Computed values

With r²SCAN+rVV10, we obtain for Ga$_2$PaCl$_8$ (space group C2/m) a Pa spin moment magnitude (with SOC) of 0.85 μB and a total spin mag. moment incl. SO coupling of 0.94 μB per formula unit.

Calculations on Ba$_3$CuSb$_2$O$_9$ (space group Cmc2$_1$) with DFT (r2SCAN) yield a Cu spin moment magnitude (with SOC) of 0.65 μB.

Calculations on K$_2$MnW$_3$O$_{12}$ (space group R-3m) with r²SCAN+U yield a Mn spin moment magnitude (with SOC) of 2.52 μB and a total spin mag. moment incl. SO coupling of 3.00 μB per formula unit.

With DFT (r2SCAN), we obtain for MnAmOTe$_2$ (space group C2/m) an Am spin moment magnitude (with SOC) of 5.49 μB, a Te spin moment magnitude (with SOC) of 0.13 μB and a total spin mag. moment incl. SO coupling of 9.98 μB per formula unit.

Calculations on RbHgNpTe$_3$ (space group Cmcm) with r²SCAN+rVV10 yield a Np spin moment magnitude (with SOC) of 3.73 μB and a total spin mag. moment incl. SO coupling of 3.88 μB per formula unit.

Calculations on Ca2MnPt4Ga3 (space group P-4m2) with DFT (r2SCAN) yield a Mn spin moment magnitude (with SOC) of 3.96 μB.

Calculations on PuO$_2$Cl$_2$ (space group Pnma) with DFT (r2SCAN) yield a Pu spin moment magnitude (with SOC) of 1.49 μB and a total spin mag. moment incl. SO coupling of 1.88 μB per formula unit.

With r²SCAN+U, we obtain for Cs$_3$LiPu$_2$Cl$_9$ (space group P-3m1) a Pu spin moment magnitude (with SOC) of 4.91 μB and a total spin mag. moment incl. SO coupling of 10.72 μB per formula unit.

With r²SCAN+rVV10, we obtain for Tl$_3$Ce$_2$PaS$_6$ (space group C2/m) a Ce spin moment magnitude (with SOC) of 1.09 μB, a Pa spin moment magnitude (with SOC) of 0.95 μB and a total spin mag. moment incl. SO coupling of 3.81 μB per formula unit.

With DFT (r2SCAN), we obtain for Ac$_5$Nb$_2$O$_{12}$ (space group C2/m) a Nb spin moment magnitude (with SOC) of 0.21 μB.

With r²SCAN+U, we obtain for Sr2CoReO6 (space group No. 14) a Co spin moment magnitude (with SOC) of 2.58 μB, a Re spin moment magnitude (with SOC) of 0.37 μB and a total spin mag. moment incl. SO coupling of 2.06 μB per formula unit.

Calculations on VCr$_2$Pt$_8$ (space group Immm) with DFT (r2SCAN) yield a Cr spin moment magnitude (with SOC) of 2.99 μB.